Calculated properties

1. Sn5S2Se2Te in R3m, on the lattice of Ge5S2Se2Te: r²SCAN (remark: without LO-TO splitting) highest Γ-point phonon frequency 228 cm^-1
2. ordered ZnS0.5Se0.25Te0.25 in Pm, #6, [100] axis strained uniaxially by +1.6%: HSE calculated Eg^dir 1.876 eV